Task: estimate the r2SCAN+rVV10 result for an inhibitor layer of bis(dimethylamino)dimethylsilane (bound by SiMe2(NMe2)2 + H* → SiC4H12N* + C2H7N) on amorphous SiO2 with 4.1 OH per nm² (1.45 nm² cell) (remark: this method missed its lab check on layers' densities and losses; one patch of a glass that a learned potential made; the slab has a lower form).
Answer: reaction energy per additional molecule on increasing the coverage from 0 to 0.7 nm⁻² -1.47 eV, reaction energy per additional molecule on increasing the coverage from 0.7 to 1.4 nm⁻² -0.77 eV, reaction energy per additional molecule on increasing the coverage from 1.4 to 2.1 nm⁻² -1.12 eV and reaction energy per additional molecule on increasing the coverage from 2.1 to 2.8 nm⁻² -0.52 eV